First-principles data

PBEsol gives In7FeP8 (P-4m2) (far pair) (remark: doubtful: the moment doesn't fit the electron count, so bands are partly filled on this k-mesh) a computed energy separation between the highest filled and lowest empty states of 0.000 eV.